Calculated properties

Task: estimate the MS1 result for Y replacing Ti (Y$_\text{Ti}$) in ilmenite MgTiO$_{3}$ (1 in 8).
Answer: total spin moment per cell 1 μB and maximum local spin moment 0.112 μB

Q: What does r2SCAN give for As replacing Mn (As$_\text{Mn}$) in Mn$_{3}$Pt (Pm$\bar{3}$m, no. 221) (1 in 24) (remark: doubtful: the cells may be in different spin or electronic states, so their differences needn't come from the stated change)?
A: The total spin moment per cell is 81.43 μB.

Q: What does LDA give for a neutral native H interstitial (H$_\text{i}$) in antarcticite (CaH$_{12}$O$_{6}$Cl$_{2}$) (42-atom cell) (remark: doubtful: the cell's symmetry or starting geometry may have kept it from a lower structure)?
A: The total spin moment per cell is 0.000 μB and the maximum local spin moment is 0.000 μB.

Q: What does PBEsol give for Au replacing Tl (Au$_\text{Tl}$) in Cs$_{2}$NaTlF$_{6}$ (Fm$\bar{3}$m, no. 225) (1 in 4)?
A: The total spin moment per cell is 2 μB and the maximum local spin moment is 1.026 μB.

Task: estimate the PBEsol result for Pb substituting for Tl in Tl2ZrBr6 (C2/m) (1 in 8).
Answer: total spin moment per cell 1 μB and maximum local spin moment 0.192 μB

Q: What does r²SCAN+rVV10 give for Sb substituting for S (site 1 of 3) in Cd2Zn4S3Se3 (P3m1) (1 in 12) (remark: doubtful: the moment doesn't fit the electron count, so bands are partly filled on this k-mesh)?
A: The total spin moment per cell is 0.556 μB and the maximum local spin moment is 0.131 μB.

Task: estimate the r²SCAN+D4 result for Zn substituting for Li in LiSbF6 (R-3) (1 in 4) (remark: doubtful).
Answer: total spin moment per cell 0.348 μB and maximum local spin moment 0.023 μB

Q: What does optB88-vdW give for K substituting for Ba in Ba6ZrO8 (I4/mmm) (1 in 12) (remark: doubtful: the moment doesn't fit the electron count, so bands are partly filled on this k-mesh)?
A: The total spin moment per cell is 0.638 μB and the maximum local spin moment is 0.066 μB.

Task: estimate the optB86b-vdW result for Pd replacing Si (Pd$_\text{Si}$) in orthorhombic BeSiN$_{2}$ (1 in 16).
Answer: total spin moment per cell 1.999 μB and maximum local spin moment 0.747 μB

Q: What does r2SCAN give for Zr replacing vanadium (Zr$_\text{V}$) in InVO$_{4}$-V (1 in 4)?
A: The total spin moment per cell is 1 μB and the maximum local spin moment is 0.423 μB.

Task: estimate the PBEsol+D3(BJ) result for Ge replacing P (Ge$_\text{P}$) in PH$_{4}$I (P4/nmm, no. 129) (1 in 8) (remark: doubtful: the moment doesn't fit the electron count, so bands are partly filled on this k-mesh).
Answer: total spin moment per cell 0.850 μB and maximum local spin moment 0.090 μB

Q: What does r2SCAN give for the neutral Na vacancy (V$_\text{Na}$) in NaAgF$_{4}$ (I4/mcm, no. 140) (24-atom cell)?
A: The total spin moment per cell is 0.999 μB and the maximum local spin moment is 0.106 μB.

Q: What does PBEsol give for the neutral Mg vacancy (V$_\text{Mg}$) (site 1 of 3) in Mg$_{3}$Cd$_{2}$Zn$_{3}$S$_{8}$ (Pm, no. 6) (32-atom cell) (remark: doubtful: the moment doesn't fit the electron count, so bands are partly filled on this k-mesh)?
A: The total spin moment per cell is 1.587 μB and the maximum local spin moment is 0.278 μB.

Task: estimate the PBEsol result for Ga replacing Mg (Ga$_\text{Mg}$) in pseudobrookite MgTi$_{2}$O$_{5}$ (16.7% Ga) (remark: doubtful: the moment doesn't fit the electron count, so bands are partly filled on this k-mesh).
Answer: total spin moment per cell 0.709 μB and maximum local spin moment 0.061 μB

Task: estimate the HSE06 result for Ti replacing vanadium (Ti$_\text{V}$) in Rb$_{2}$VMnF$_{6}$ (Fm$\bar{3}$m, no. 225) (1 in 4).
Answer: total spin moment per cell 9 μB and maximum local spin moment 4.248 μB

Task: estimate the AK13 result for Re replacing Mn (Re$_\text{Mn}$) in Sr$_{3}$Mn$_{2}$O$_{7}$ (I4/mmm, no. 139) (1 in 8) (remark: not the ground state; doubtful).
Answer: total spin moment per cell 22 μB and maximum local spin moment 3.239 μB

Q: What does r²SCAN+rVV10 give for the neutral Te vacancy (V$_\text{Te}$) in CsLaSTe (R3m, no. 160) (28-atom cell) (remark: doubtful: the moment doesn't fit the electron count, so bands are partly filled on this k-mesh)?
A: The total spin moment per cell is 1.429 μB and the maximum local spin moment is 0.076 μB.

Task: estimate the r2SCAN result for neutral antisite Al on the Ru sublattice (Al$_\text{Ru}$) in RuRhCoAl (P3m1, no. 156) (36-atom cell) (remark: doubtful).
Answer: total spin moment per cell 23.9 μB

Q: What does rVV10 give for a neutral Al interstitial in AlBrI2 (Cm) (36-atom cell)?
A: The total spin moment per cell is 1 μB and the maximum local spin moment is 0.168 μB.

Task: estimate the r2SCAN result for neutral H in an interstitial position (H$_\text{i}$) in Ga$_{9}$NAs$_{8}$ (P31m, no. 157) (36-atom cell) (remark: doubtful: the moment doesn't fit the electron count, so bands are partly filled on this k-mesh).
Answer: total spin moment per cell 0.875 μB and maximum local spin moment 0.118 μB

Q: What does vdW-DF-cx give for Cl substituting for Se in Mg2CuGaSe4 (I-42m) (1 in 20)?
A: The total spin moment per cell is 0.926 μB and the maximum local spin moment is 0.357 μB.

Task: estimate the r²SCAN+D3(BJ)-ATM result for neutral F in an interstitial position (F$_\text{i}$) in In$_{3}$Ga$_{4}$P$_{5}$As$_{2}$ (Cm, no. 8) (42-atom cell) (remark: doubtful).
Answer: total spin moment per cell 0.325 μB and maximum local spin moment 0.054 μB

Q: What does rSCAN give for Mn replacing Ge (Mn$_\text{Ge}$) in wurtzite-derived MgGeN$_{2}$ (1 in 8)?
A: The total spin moment per cell is 3 μB and the maximum local spin moment is 2.737 μB.

Q: What does r²SCAN+D3(BJ)-ATM give for Au replacing Y (Au$_\text{Y}$) (site 2 of 4) in Ba$_{3}$Y$_{4}$O$_{9}$ (R3, no. 146) (1 in 8) (remark: doubtful: the cell's symmetry or starting geometry may have kept it from a lower structure)?
A: The total spin moment per cell is 2 μB and the maximum local spin moment is 0.736 μB.

Task: estimate the LDA result for Pb replacing Na (Pb$_\text{Na}$) (site 2 of 2) in Na$_{2}$CdTiO$_{4}$ (I$\bar{4}$, no. 82) (25% Pb) (remark: doubtful).
Answer: total spin moment per cell 0.455 μB and maximum local spin moment 0.053 μB

Q: What does mTASK give for Mn substituting for W in hexagonal WO3 (P6/mmm) (1 in 6)?
A: The total spin moment per cell is 1 μB and the maximum local spin moment is 3.080 μB.

Q: What does PBEsol give for As substituting for O in delafossite AgAlO2 (R-3m) (1 in 14)?
A: The total spin moment per cell is 1 μB and the maximum local spin moment is 0.290 μB.

Q: What does r2SCAN give for neutral antisite Al on the P sublattice (Al$_\text{P}$) (site 1 of 4) in CdAl$_{4}$P$_{4}$Se (R3m, no. 160) (40-atom cell) (remark: doubtful)?
A: The total spin moment per cell is 0.222 μB and the maximum local spin moment is 0.042 μB.

Q: What does r2SCAN give for a neutral missing aluminum atom (site 2 of 5) in InGaAl5P7 (No. 160) (periodic cell with 42 atoms) (remark: doubtful)?
A: The total spin moment per cell is 1 μB and the maximum local spin moment is 0.111 μB.

Q: What does r2SCAN give for a neutral Mg-on-Zr antisite in Mg2ZrO4 (Fd-3m) (28-atom cell)?
A: The total spin moment per cell is 2 μB and the maximum local spin moment is 0.411 μB.

Q: What does LDA give for Cl replacing Se (Cl$_\text{Se}$) in a sheet of VSe$_{2}$ (1 in 24) (remark: doubtful: the moment doesn't fit the electron count, so bands are partly filled on this k-mesh)?
A: The total spin moment per cell is 6.596 μB and the maximum local spin moment is 0.605 μB.

Q: What does r²SCAN+D3(BJ) give for Sn replacing In (Sn$_\text{In}$) (site 2 of 3) in ordered In$_{0.75}$Ga$_{0.25}$Se (R3m, no. 160) (1 in 12) (remark: doubtful: the moment doesn't fit the electron count, so bands are partly filled on this k-mesh)?
A: The total spin moment per cell is 0.693 μB and the maximum local spin moment is 0.098 μB.